When monoclinic SnHfSSe₃ (space group Pm, No. 6) is calculated with r2SCAN+D3(BJ), the mean distance from the Hf site to its 6 nearest neighbours is 2.640 Å.
We ran PBEsol on monoclinic Ge₃HfO₈ (space group P2/m, No. 10) and found that its mean distance from the Hf site to its 6 nearest neighbours is 2.045 Å.